Simulation summary

Q: What does r²SCAN+rVV10 give for K3ReH6 [Fm-3m, cubic]?
A: The average volume per atom is 15 Å^3/atom.

Q: What does HSE06 give for TlCo2AlO6 [C2/m, monoclinic]?
A: The computed E_g^dir is 3.16 eV.

Q: What does PBE+D3 give for MgVO2 [C2/m, monoclinic]?
A: The magnetization M is 0.0 μ_B/atom.

Q: What does r²SCAN give for Na3AgTe2 [R-3c, rhombohedral]?
A: The computed band gap E_g is 2.3 eV.

Q: What does r²SCAN+U give for Pr2NiZrO6 [P21/c] (remark: 4f moments left out)?
A: The magnetization M is 0.0 μ_B/atom.

Task: estimate the PBE result for MgMnO2(OH)2 [C2/m, monoclinic].
Answer: formation energy per atom -1.7 eV atom⁻¹

Task: estimate the r²SCAN result for RuIr2B2 [R3m, rhombohedral].
Answer: average volume per atom 11 Å^3/atom

Q: What does r²SCAN give for BaSrBr2F2 [P4mm]?
A: The formation energy ΔE_cp relative to the most competing phases is 14 meV atom⁻¹.

Experiment gives MnAs (NiAs type, P63/mmc) an ordered moment of 3.4 μB (for Mn). Experiment gives MnAs (hexagonal, P63/mmc) a saturation magnetisation of 0.842 T.
Task: estimate the r²SCAN result for MnAs [P63/mmc, hexagonal].
Answer: maximum local magnetic moment 3.96 μ_B, μ_0M 1.29 T, magnitude of the spin polarisation of the Fermi-level density of states 49 % and lowest energy among non-FM spin configurations, referenced to FM 43 meV per magnetic atom

Task: estimate the r²SCAN result for Co10Ge3O16 [R-3m, rhombohedral] (remark: the magnetic order is undecided).
Answer: magnetization M 0.4 μ_B/atom

Q: What does PBEsol+DMFT at 600 K with a fixed double counting give for BaTi2As2O [P4/mmm, tetragonal]?
A: The relative DMFT spectral weight of the magnetic ions at the poorer gap edge (taken as 0 for no gap or a gap set by a wide band) is 0.0 %.

Task: estimate the r²SCAN result for TaReO6 [R-3, rhombohedral].
Answer: average volume per atom 13 Å^3/atom